Crystal, Symmetry, Functional, RI (long-wavelength limit), High-frequency relative permittivity, Refractive index n (λ = 589 nm), Long-wavelength birefringence, Birefringence at 589 nm, Direct absorption onset at α = 1 μm⁻¹ [eV]
trigonal LiAgPuBr6, P-31c, r²SCAN+rVV10 shifted to the HSE06 gap, 2.17, 4.71, 2.39, 0.058, 0.162, 1.62